First-principles data

At the PET-OMat-S (machine-learned potential) level, the (110) surface of Pt4Pd5Zn4 (I4/m) (6.8 Å slab) shows a surface energy σ of 1.55 J/m².

According to HSE06, the (100) surface of LaAu2Ag2 (I4/mmm) (4.0 Å film) (remark: doubtful: it includes the strain energy of another functional's geometry) has a surface energy σ of 0.98 J/m².

According to GGA-PBEsol, the (10-10) surface of Co5Pd (P-3m1) (6.6 Å film) has a surface energy σ of 2.50 J/m².

At the PET-MAD-S 1.6 (machine-learned potential) level, the (110) surface of SrLaAu3 (Cmcm) (7.9 Å slab) shows a surface energy σ of 0.91 J/m².

According to GGA-PBEsol, the (110) surface of WNi2Cu (P4/mmm) (5.6 Å slab) has a surface energy σ of 2.73 J/m².

At the vdW-DF3-opt2 level, the (110) surface of Hf2RuRh (P4/mmm) (4.5 Å slab) shows a surface energy σ of 2.01 J/m².

At the PET-OMat-S (machine-learned potential) level, the (100) surface of WRhPt (Imm2) (5.5 Å slab) shows a surface energy σ of 2.45 J/m².

According to GGA-PBEsol, the (110) surface of CuAu5Sn4 (I4) (5.9 Å slab) has a surface energy σ of 0.58 J/m².